- As4GaIn4Sb in Imm2, (100) surface plane, t_film = 8.6 Å: r2SCAN+D3(BJ) E_surf 0.64 J/m^2
- CaCuSb in P6_3/mmc: mBEEF near-Fermi-level density of states (DOS, window half-width ≈ 0.4 eV) 0.163 states/eV per atom
- Ni5Pt7 in P2/m, neutral Ni(Pt) (next to 7 Ni and 5 Pt), simulation box of 24 atoms: HSE03 near-Fermi-level density of states (DOS, window half-width ≈ 0.4 eV) 0.444 states/eV per atom, spin polarisation in the vicinity of the Fermi level -18.60 %, total magnetic moment per cell 15.82 μ_B, largest on-site spin moment 1.331 μ_B
- Au3Bi2In2 in C2/m, (001) surface plane, t_film = 5.7 Å: HSE12s near-Fermi-level density of states (DOS, window half-width ≈ 0.2 eV) 0.274 states/eV per atom